Compound, Space group, System, Method, Remark, Result, experiment
ordered AgAl₀.₇₅Ga₀.₂₅Te₂, #8, "-4.5% uniaxial strain along [001], other dimensions held", SevenNet-l3i5 (machine-learned potential), -, E(ε) − E(0) 12.59 meV per atom; applied uniaxial stress (σ > 0 for tension) -2.916 GPa, -
C₁₆H₁₂N₂O₈PtS₄, #2, at 8 GPa, HISS+SOC, doubtful, hole effective mass mh* harmonically averaged over directions 4.838 m0, -
VMoMnGe, #216, -, MACE-MPA-0 (machine-learned potential), not the ground state, longitudinal wave velocity of the polycrystalline aggregate 5.041 km s⁻¹; S-wave velocity of the polycrystalline material 2.293 km s⁻¹; elastic Debye temperature θD 322.9 K, -
zinc-blende CdSe, -, "+2.4% biaxial strain in the (110) plane, other dimensions held", evGW0@r2SCAN, -, calculated E_gap 1.44 eV, "unstrained CdSe (zincblende, F-43m): band gap = 1.7 eV (300 K)"